First-principles data

amorphous InGaZnO_x (In/Ga/Zn molar ratio 1/4/1), Ga atom (bonded to 5 O; 2.91 Å from the defect) at an O vacancy holding two H (charge +2; as one H on metal and a hydroxyl; the missing O was bonded to 1 In, 1 Ga and 1 Zn; nearest metals Ga at 2.1 Å, Zn at 2.2 Å, In at 2.7 Å, Ga at 2.8 Å and Zn at 3.1 Å) by LAK on r2SCAN geometries (remark: such values missed their lab check; a learned potential made the glass) -> NQCC C_Q for Ga-71 -15.1 MHz
amorphous InGaZnO_x (In/Ga/Zn molar ratio 1/2/1), Ga atom (with a share of the trapped electrons; neighbours O at 1.89, 1.95 and 1.96 Å; nearest metal Ga at 2.49 Å; 2.61 Å from the defect) at interstitial H (charge -1; as a hydroxyl; nearest metals Zn at 2.3 Å, Ga at 2.6 Å, In at 2.7 Å, In at 2.7 Å and In at 2.8 Å) by DFT (r2SCAN) (remark: such values missed their lab check; a learned potential made the glass; metals trap two of the electrons, and in HSE06 such forms are almost never as stable as charge +1; includes a lasting rearrangement of the glass) -> NQCC C_Q for Ga-71 -26.1 MHz, quadrupolar asymmetry 0.70
amorphous Ga-Zn oxide (Ga:Zn = 2:1), Ga atom (bonded to 4 O; 3.88 Å from the defect) at an O vacancy holding two H (charge +2; as one H on metal and a hydroxyl; the missing O was bonded to 2 Ga and 1 Zn; nearest metals Zn at 1.7 Å, Ga at 1.8 Å, Ga at 3.1 Å, Ga at 3.3 Å and Ga at 3.3 Å) by HSE06 on r2SCAN geometries (remark: such values missed their lab check; a learned potential made the glass; includes a lasting rearrangement of the glass) -> NQCC C_Q for Ga-71 13.2 MHz
amorphous ternary oxide containing indium and gallium in a mole ratio of 1 to 2, Ga atom (bonded to 4 O; 2.48 Å from the defect) at interstitial H (charge -1; as a hydroxyl; nearest metals Ga at 2.5 Å, In at 2.6 Å, Ga at 2.8 Å, In at 2.9 Å and Ga at 2.9 Å) by LAK on r2SCAN geometries (remark: such values missed their lab check; a learned potential made the glass; metals trap two of the electrons, and in HSE06 such forms are almost never as stable as charge +1; includes a lasting rearrangement of the glass) -> NQCC C_Q for Ga-71 18.4 MHz
amorphous ternary oxide containing gallium and zinc in a mole ratio of 1 to 1, Ga atom (with a share of the trapped electrons; neighbours O at 1.86, 1.93 and 2.02 Å; nearest metal Zn at 2.50 Å; 3.48 Å from the defect) at interstitial H (charge -1; as a hydroxyl; nearest metals Zn at 2.4 Å, Zn at 2.4 Å, Zn at 2.6 Å, Zn at 2.7 Å and Zn at 3.2 Å) by DFT (r2SCAN) (remark: such values missed their lab check; a learned potential made the glass; metals trap two of the electrons; includes a lasting rearrangement of the glass) -> NQCC C_Q for Ga-71 -29.5 MHz, quadrupolar asymmetry 0.67
amorphous InGaZnO_x (In/Ga/Zn molar ratio 1/3/6), Ga atom (bonded to 3 O and 1 H; to 4 O without the defect; 1.68 Å from the defect) at an O vacancy holding two H (charge 0; as two H on metals; the missing O was bonded to 2 Ga and 1 Zn; nearest metals Ga at 1.8 Å, Ga at 1.9 Å, Zn at 2.5 Å, Ga at 2.6 Å and Zn at 3.2 Å) by LAK on r2SCAN geometries (remark: such values missed their lab check; a learned potential made the glass) -> NQCC C_Q for Ga-71 19.7 MHz
amorphous In-Ga-Zn oxide (In:Ga:Zn = 1:3:2), Ga atom (with a share of the trapped electrons; neighbours O at 1.84, 1.95 and 2.05 Å; nearest metal Zn at 2.45 Å; 1.38 Å from the defect) at an O vacancy (charge 0; the missing O was bonded to 1 Ga and 3 Zn; nearest metals Zn at 1.2 Å, Ga at 1.4 Å, Zn at 3.0 Å, Zn at 3.2 Å and Ga at 3.2 Å) by DFT (r2SCAN) (remark: such values missed their lab check; a learned potential made the glass; includes a lasting rearrangement of the glass) -> NQCC C_Q for Ga-71 -30.0 MHz, quadrupolar asymmetry 0.46
amorphous InGaZnO_x (In/Ga/Zn molar ratio 3/2/1), Ga atom (bonded to 5 O; 2.54 Å from the defect) at an O vacancy (charge +2; the missing O was bonded to 1 In, 1 Ga and 2 Zn; nearest metals In at 2.2 Å, Zn at 2.3 Å, Ga at 2.5 Å, Zn at 2.6 Å and In at 3.6 Å) by HSE06 on r2SCAN geometries (remark: such values missed their lab check; a learned potential made the glass; includes a lasting rearrangement of the glass) -> NQCC C_Q for Ga-71 -13.1 MHz
amorphous ternary oxide containing gallium and zinc in a mole ratio of 1 to 2, Ga atom (bonded to 4 O; 3.73 Å from the defect) at an O vacancy holding two H (charge +2; as one H on metal and a hydroxyl; the missing O was bonded to 1 Ga and 3 Zn; nearest metals Zn at 1.7 Å, Zn at 2.0 Å, Zn at 2.9 Å, Ga at 3.0 Å and Zn at 3.1 Å) by HSE06 on r2SCAN geometries (remark: such values missed their lab check; a learned potential made the glass; includes a lasting rearrangement of the glass) -> NQCC C_Q for Ga-71 -14.4 MHz
amorphous In-Ga oxide (In:Ga = 1:5), Ga atom (bonded to 4 O; 3.83 Å from the defect) at an O vacancy holding one H (charge +1; as H on metal; the missing O was bonded to 3 Ga; nearest metals Ga at 2.0 Å, Ga at 2.1 Å, Ga at 2.2 Å, In at 3.5 Å and In at 3.7 Å) by HSE06 on r2SCAN geometries (remark: such values missed their lab check; a learned potential made the glass; the sign means little, as η is near 1) -> NQCC C_Q for Ga-71 16.1 MHz
amorphous ternary oxide containing gallium and zinc in a mole ratio of 5 to 1, Ga atom (bonded to 4 O at 1.85 to 1.89 Å), quenched structure 6, no defects by DFT (r2SCAN) (remark: such values missed their lab check; a learned potential made the glass; the sign means little, as η is near 1) -> NQCC C_Q for Ga-71 -15.4 MHz, quadrupolar asymmetry 1
amorphous In-Ga-Zn oxide (In:Ga:Zn = 1:1:4), Ga atom (bonded to 4 O; 3.27 Å from the defect) at an O vacancy holding one H (charge -1; as H on metal; the missing O was bonded to 1 In, 1 Ga and 2 Zn; nearest metals Ga at 1.9 Å, Zn at 2.1 Å, In at 2.4 Å, Zn at 2.6 Å and In at 3.3 Å) by HSE06 on r2SCAN geometries (remark: such values missed their lab check; a learned potential made the glass; it may ionize in a larger cell; metals trap two of the electrons, and in HSE06 such forms are almost never as stable as charge +1) -> NQCC C_Q for Ga-71 -14.2 MHz
amorphous InGaZnO_x (In/Ga/Zn molar ratio 2/3/1), Ga atom (bonded to 4 O at 1.79 to 1.95 Å), quenched structure 8, no defects by DFT (r2SCAN) (remark: such values missed their lab check; a learned potential made the glass) -> NQCC C_Q for Ga-71 -29.9 MHz, quadrupolar asymmetry 0.36
amorphous InGaZnO_x (In/Ga/Zn molar ratio 1/1/2), Ga atom (bonded to 4 O; 3.23 Å from the defect) at interstitial H (charge +1; as a hydroxyl; nearest metals Ga at 2.5 Å, In at 2.6 Å, In at 2.7 Å, Ga at 2.9 Å and Zn at 3.0 Å) by LAK on r2SCAN geometries (remark: such values missed their lab check; a learned potential made the glass) -> NQCC C_Q for Ga-71 10.7 MHz
amorphous ternary oxide containing indium and gallium in a mole ratio of 1 to 1, Ga atom (bonded to 4 O; 3.89 Å from the defect) at an O vacancy holding one H (charge +1; as H on metal; the missing O was bonded to 3 In and 1 Ga; nearest metals Ga at 1.9 Å, In at 2.3 Å, In at 2.6 Å, In at 2.7 Å and Ga at 3.6 Å) by DFT (r2SCAN) (remark: such values missed their lab check; a learned potential made the glass) -> NQCC C_Q for Ga-71 19.9 MHz, quadrupolar asymmetry 0.19
a-Ga2O3, Ga atom (bonded to 4 O; to 5 O without the defect; 3.86 Å from the defect) at an O vacancy holding two H (charge +2; as one H on metal and a hydroxyl; the missing O was bonded to 3 Ga; nearest metals Ga at 1.9 Å, Ga at 2.3 Å, Ga at 2.5 Å, Ga at 2.7 Å and Ga at 2.9 Å) by HSE06 on r2SCAN geometries (remark: such values missed their lab check; a learned potential made the glass) -> NQCC C_Q for Ga-71 16.6 MHz